First-principles data

compound	symmetry	system	theory	result
Sn4Zn2S3Se3	P3m1	on the lattice of Hg4Zn2S3Se3	r²SCAN	minimum optical phonon frequency ω_min at the Γ point (imaginary modes negative) -63.82 1/cm
rhombohedral In2LuAlS6	R3	-	GGA-PBEsol	minimum optical phonon frequency ω_min at the Γ point (imaginary modes negative) 70.29 1/cm; average high-frequency dielectric constant 8.235; direction-averaged n(0) 2.870; optical birefringence (extraordinary minus ordinary) -0.044
LaSc2InN4	I4/mmm	-	PET-OMAD-S (machine-learned potential)	minimum optical phonon frequency ω_min at the Γ point (imaginary modes negative) -259.3 1/cm
cubic LiZrIrSn	F-43m	-	GGA-PBEsol	minimum optical phonon frequency ω_min at the Γ point (imaginary modes negative) 155.1 1/cm; average high-frequency dielectric constant 16.96; direction-averaged n(0) 4.118; optical birefringence (extraordinary minus ordinary) 0.000
galena (lead monosulfide)	Fm-3m	+0.5% uniaxial strain along [110]	r²SCAN	minimum optical phonon frequency ω_min at the Γ point (imaginary modes negative) 32.18 1/cm
trigonal Cs3F2Br	P-3m1	on the lattice of Cs3F2Cl	GGA-PBEsol	minimum optical phonon frequency ω_min at the Γ point (imaginary modes negative) 43.36 1/cm; average high-frequency dielectric constant 2.681; direction-averaged n(0) 1.637; optical birefringence (extraordinary minus ordinary) 0.018
Ga2Te2BrI	Cm	-	LDA	minimum optical phonon frequency ω_min at the Γ point (imaginary modes negative) 29.72 1/cm
tetragonal Pt2AuZn3	P4/mmm	at 4.5 GPa	r²SCAN	minimum optical phonon frequency ω_min at the Γ point (imaginary modes negative) 49.11 1/cm
hexagonal dilithium peroxide	P-6m2	-	r²SCAN	minimum optical phonon frequency ω_min at the Γ point (imaginary modes negative) 251.6 1/cm
tetragonal silicon(IV) bromide	I-42m	-	r2SCAN+D3(BJ)	minimum optical phonon frequency ω_min at the Γ point (imaginary modes negative) 38.98 1/cm
monoclinic scandium orthoniobate	C2/m	+0.8% biaxial strain in the (001) plane	GGA-PBEsol	minimum optical phonon frequency ω_min at the Γ point (imaginary modes negative) 67.65 1/cm
orthorhombic Na2AgCl3	Immm	+2% biaxial strain in the (001) plane, other dimensions held	PET-OMat-S+D3(BJ) (machine-learned potential)	minimum optical phonon frequency ω_min at the Γ point (imaginary modes negative) 51.60 1/cm